Simulation summary

With r2SCAN meta-GGA, we obtain for Al3As8B5 (space group #8) an a-axis length of 12.71 angstrom, a b-axis length of 3.581 angstrom, a cell parameter along the c axis of 12.22 angstrom, a theoretical density of 4.384 g cm⁻³, a mean nearest-neighbour (NN) spacing of 2.069 angstrom and a β angle of the conventional unit cell of 91.44 °.
With DFT (PBEsol), we obtain for Co2Ag3Cu (space group P2/m) an a-axis length of 4.757 angstrom, a b-axis length of 2.655 angstrom, a cell parameter along the c axis of 6.612 angstrom, a theoretical density of 10.06 g cm⁻³, a mean nearest-neighbour (NN) spacing of 2.565 angstrom and a β angle of the conventional unit cell of 93.55 °.
With PBE+D3(BJ), we obtain for Mo2S3Se (space group #156) (ε_[1-100] = +1.5%, uniaxial) an a-axis length of 3.213 angstrom, a cell parameter along the c axis of 12.22 angstrom, a theoretical density of 5.630 g cm⁻³, a mean nearest-neighbour (NN) spacing of 2.422 angstrom, a minimum first-shell coordination distance d_min of S of 2.398 angstrom and a maximum distance from S to its first-shell neighbors of 2.420 angstrom.
Calculations on AgB2Fe3 (space group #181) with DFT (PBE) yield an a-axis length of 4.982 angstrom and a cell parameter along the c axis of 8.846 angstrom.